DFT results

Calculations on Lu-doped tetragonal (P42/nmc) Hf0.5Zr0.5O2 with Lu on 6.25% of cation sites and compensating vacancies on 1.56% of O sites (cell and ions relaxed to zero stress, single Hf15Zr15Lu2O63 SQS cell) with r2SCAN+rVV10 yield a mean qB(Lu) of 2.24 e, a mean qB(Hf) of 2.73 e, a mean qB(Zr) of 2.70 e and a mean qB(O) of -1.36 e.

Calculations on Lu-doped tetragonal (P42/nmc) ZrO2 with Lu on 6.25% of cation sites and compensating vacancies on 1.56% of O sites (on a (001) polar-phase template at -2% epitaxial strain, in its own energetically favored orientation, one Zr30Lu2O63 quasirandom configuration) with r2SCAN+rVV10 yield a mean qB(Lu) of 2.23 e, a mean qB(Zr) of 2.69 e and a mean qB(O) of -1.35 e.